Computed values

According to r²SCAN, Mo3Cr [Pm-3n] (remark: without LO-TO splitting) has a highest zone-center phonon of 311 cm⁻¹.

According to HSE06, monoclinic Rb2ZrCl2I4 [C2/m] (ε_biax = +1.5% in the (001) plane) (remark: without LO-TO splitting) has a highest zone-center phonon of 304 cm⁻¹.